a free-standing (001) film of 6 cation layers cut from monoclinic (P21/c) HfO2, with 1 × (O replaced by 2 F) on each face per 26 Å² cell | HSE06 on r2SCAN+rVV10 geometries (remark: not checked against measurements; the k-mesh can miss a band edge) | E_vac − E_VBM averaged over both surfaces 8.30 eV | Eea averaged over the two sides 2.69 eV | computed band gap (counting any surface states) 5.61 eV
freestanding (011)-oriented monoclinic ZrO2 (P21/c) thin film with a thickness of 7 cation layers, pristine surface | HSE06 on r2SCAN+rVV10 geometries (remark: not checked against measurements; the k-mesh can miss a band edge) | ionisation energy on the higher-vacuum-level side 7.11 eV | ionization energy of the surface with the lower vacuum level 6.70 eV | EA (higher-vacuum-level surface) 2.09 eV | electron affinity (E_vac − EC), lower-E_vac surface 1.68 eV | computed band gap (counting any surface states) 5.02 eV
vacuum-separated Hf0.5Zr0.5O2 (111) slab containing 2 cation planes and constructed from the non-centrosymmetric orthorhombic structure (space group Pca2_1), polar axis: c, ordering: alternate Hf/Zr planes, positive face: F⁻ added, negative face: O → F, count on each face: 1 per 45 Å² cell | one-shot HSE06 on r2SCAN+rVV10 orbitals and geometries (remark: not checked against measurements; the k-mesh can miss a band edge) | ionization energy I at the face with positive polarization charge 8.32 eV | IE of the P⁻ face 7.78 eV | Eea (positively polarised face) 2.86 eV | χ (P⁻ surface) 2.32 eV | computed band gap (counting any surface states) 5.46 eV